Calculated properties

Q: What does HSE06 give for O-site P (P_O) (site 2 of 4) in Al2CaO4 (space group P21/m) (12.5% P doping)?
A: The calculated widest band gap in the vicinity of the Fermi level is 2.334 eV and the calculated gap between the highest occupied and lowest unoccupied levels is 0.000 eV.

Q: What does optB88-vdW give for AgSr8 (space group I4/mmm)?
A: The density of states within about 0.2 eV of the Fermi energy is 1.013 states/eV per atom.

Q: What does PET-OMat-S (machine-learned potential) give for Nb4S2Se2Ta (space group C2/m)?
A: The shear modulus (VRH average) is 63.93 GPa, the E_VRH is 163.6 GPa, the Poisson's ratio (Voigt–Reuss–Hill average) is 0.280, the longitudinal wave velocity of the polycrystalline aggregate is 5.165 km s⁻¹, the polycrystalline transverse sound velocity is 2.857 km s⁻¹ and the θ_D from the mean sound velocity is 360.0 K.

Q: What does PBEsol give for the (1 0 0) BFeY surface (space group P4/nmm) (8.8 Å thick film)?
A: The net magnetization is 0.00 μB/atom.

Q: What does PBEsol give for Ge substituting for Ga in FeCo5Ga2 (space group I4/mmm) (1 in 8)?
A: The density of states within about 0.4 eV of the Fermi energy is 0.877 states/eV per atom, the spin polarization near E_F is -52.93 %, the total spin moment per cell is 36.03 μ_B and the largest atomic spin magnetic moment is 2.743 μ_B.

Task: estimate the r²SCAN result for ordered Hf0.125Zr0.875Si (space group Cm).
Answer: density of states within about 0.4 eV of the Fermi energy 0.285 states/eV per atom and HfSi–ZrSi mixing energy (Pnma endmembers as reference) 0.616 meV atom⁻¹

Q: What does PBEsol give for Pd8AuZn2 (space group Immm)?
A: The density of states within about 0.4 eV of the Fermi energy is 0.949 states/eV per atom.

Q: What does HSE06 give for the (010) surface of CsAsH2 (space group Cm) (14.8 Å film)?
A: The vertical distance between the film's topmost and bottommost nuclei is 14.02 angstrom and the minimum interatomic distance is 1.520 angstrom.

Q: What does r2SCAN+D3(BJ) give for the (10-10) surface of K5LiSb2 (space group R-3m) (8.6 Å film)?
A: The WF is 2.45 eV.

Q: What does HSEsol give for the (010) surface of HgZnS2 (space group Pmc21) (13.8 Å film)?
A: The calculated min. direct gap is 1.900 eV.

Q: What does EV93 give for the (1 0 1) Co2N2Sr surface (space group I4/mcm) (12.1 Å thick film)?
A: The WF is 3.14 eV.

Task: estimate the r²SCAN result for a neutral Ag-on-Cu antisite defect (Ag_Cu) in AgBiCu2F8 (space group I422) (24-atom supercell) (remark: doubtful).
Answer: total spin moment per cell 2 μ_B